formula; case; functional; remark; C_Q (e²qQ/h) of ⁶⁷Zn [MHz]
low-density a-InGaZnO4 model with ρ = 5.53 g·cm⁻³; "Zn atom (bonded to 4 O; 2.90 Å from the defect) at interstitial H (charge +1; as a hydroxyl; nearest metals Zn at 2.5 Å, Ga at 2.7 Å, In at 2.8 Å, Zn at 2.9 Å and Zn at 3.0 Å)"; LAK on r²SCAN geometries; "such values missed their lab check; a learned potential made the glass"; 31.6